Formula	Symmetry	Theory	Result
Sr3Zn2In3	Cmcm	r2SCAN	elastic constant (C44) 18.7 GPa; elastic constant (C55) 31.2 GPa; elastic constant (C66) 22.0 GPa
Na2Cr2O7	P-1	r2SCAN	elastic constant (C45) -7.9 GPa; elastic constant (C46) 0.4 GPa; elastic constant (C56) 2.3 GPa
Ba3SrPt8	R3m	r2SCAN	elastic constant (C11) 183 GPa; elastic constant (C12) 89.5 GPa; elastic constant (C13) 85.0 GPa; elastic constant (C33) 187 GPa; elastic constant (C44) 42.5 GPa; elastic constant (C14) -6.5 GPa
cubic RbNiF3	Pm-3m	r2SCAN+U	elastic constant (C11) 152 GPa; elastic constant (C12) 51.1 GPa; elastic constant (C44) 45.5 GPa
TlI-type TlBr	-	r2SCAN+rVV10	elastic constant (C11) 31.0 GPa; elastic constant (C12) 10.5 GPa; elastic constant (C13) 24.5 GPa; elastic constant (C22) 40.1 GPa; elastic constant (C23) 15.1 GPa; elastic constant (C33) 32.7 GPa
CsTlHg2Se4	I222	r2SCAN+rVV10	elastic constant (C11) 50.3 GPa; elastic constant (C12) 17.9 GPa; elastic constant (C13) 12.3 GPa; elastic constant (C22) 28.4 GPa; elastic constant (C23) 9.9 GPa; elastic constant (C33) 21.2 GPa
YIn2Bi	P4/mmm	r2SCAN+rVV10	elastic constant (C11) 74.6 GPa; elastic constant (C12) 49.1 GPa; elastic constant (C13) 52.7 GPa; elastic constant (C33) 73.3 GPa; elastic constant (C44) 25.5 GPa; elastic constant (C66) 19.4 GPa
La2Ni2Ge2C	C2/m	r2SCAN	elastic constant (C11) 101 GPa; elastic constant (C12) 76.8 GPa; elastic constant (C13) 60.8 GPa; elastic constant (C22) 200 GPa; elastic constant (C23) 46.3 GPa; elastic constant (C33) 138 GPa